First-principles data

Bi [No. 229] by r2SCAN meta-GGA (remark: doubtful: it includes the strain energy of another functional's geometry) => ΔE (vs. C2/m phase) 132.2 meV atom⁻¹
Te [No. 51] by PET-OMat-S (machine-learned potential) => ΔE (vs. C2/m phase) -0.27 meV atom⁻¹
TaTe2 [P63/mmc] by PET-OMAD-S (machine-learned potential) (remark: doubtful: it includes the strain energy of another functional's geometry) => ΔE (vs. C2/m phase) 21.96 meV atom⁻¹
AlO<sub>4</sub>Ta [No. 109] by DFT (PBE) (remark: doubtful: it includes the strain energy of another functional's geometry) => ΔE (vs. C2/m phase) 50.68 meV atom⁻¹
Ga<sub>2</sub>O<sub>3</sub> [No. 148] by BLYP (remark: doubtful: it includes the strain energy of another functional's geometry) => ΔE (vs. C2/m phase) 109.5 meV atom⁻¹
O<sub>2</sub>Ti [No. 62] by PW91 (remark: doubtful: it includes the strain energy of another functional's geometry) => ΔE (vs. C2/m phase) 15.28 meV atom⁻¹
Nb2S5 [P2/m] by r2SCAN meta-GGA (remark: doubtful: it includes the strain energy of another functional's geometry) => ΔE (vs. C2/m phase) 52.05 meV atom⁻¹
SrTaNO2 [Ama2] by PET-MAD-S 1.6 (machine-learned potential) => ΔE (vs. C2/m phase) -13.43 meV atom⁻¹
rutile-type ZrO2 [P42/mnm] by rigid-ion Morse (force field) => ΔE (vs. C2/m phase) -216.8 meV atom⁻¹
O<sub>3</sub>SiZn ilmenite by DFT (PBE) => ΔE (vs. C2/m phase) -75.27 meV atom⁻¹
cubic BaBiO<sub>3</sub> [No. 225] by r2SCAN meta-GGA (remark: doubtful: it includes the strain energy of another functional's geometry) => ΔE (vs. C2/m phase) 21.45 meV atom⁻¹
O<sub>5</sub>Ta<sub>2</sub> [No. 59] by DFT (PBEsol) => ΔE (vs. C2/m phase) -132.0 meV atom⁻¹
NiPd [No. 166] by DFT (PBEsol) (remark: doubtful: it includes the strain energy of another functional's geometry) => ΔE (vs. C2/m phase) 33.72 meV atom⁻¹
Fe<sub>3</sub>Mn [No. 187] by MACE-MPA-0 (machine-learned potential) => ΔE (vs. C2/m phase) -21.28 meV atom⁻¹
AsLiSe<sub>2</sub> [No. 123] by DFT (PBE) (remark: doubtful: it includes the strain energy of another functional's geometry) => ΔE (vs. C2/m phase) 78.61 meV atom⁻¹
HfO<sub>4</sub>Zr [No. 14] by r2SCAN meta-GGA (remark: doubtful: it includes the strain energy of another functional's geometry) => ΔE (vs. C2/m phase) -18.76 meV atom⁻¹
As<sub>2</sub>Nb [No. 12], starting from the C2 structure by DFT (PBE) => ΔE (vs. C2/m phase) 0.00 meV atom⁻¹
Al<sub>2</sub>O<sub>3</sub> [No. 160] by vdW-DF => ΔE (vs. C2/m phase) 85.29 meV atom⁻¹
B20 CoGe [No. 198] by DFT (PBEsol) (remark: doubtful: it includes the strain energy of another functional's geometry) => ΔE (vs. C2/m phase) -14.71 meV atom⁻¹
Ba<sub>2</sub>BiO<sub>6</sub>Ta [No. 148] by BLYP => ΔE (vs. C2/m phase) 0.96 meV atom⁻¹
trigonal Se [P3221] by MACE-MPA-0 (machine-learned potential) (remark: doubtful: it includes the strain energy of another functional's geometry) => ΔE (vs. C2/m phase) -103.9 meV atom⁻¹
ilmenite CdO<sub>3</sub>Sn by MACE-MPA-0+D3(BJ) (machine-learned potential) => ΔE (vs. C2/m phase) -100.2 meV atom⁻¹
NbO<sub>8</sub>Ti<sub>3</sub> [No. 10] by revPBE => ΔE (vs. C2/m phase) -1.51 meV atom⁻¹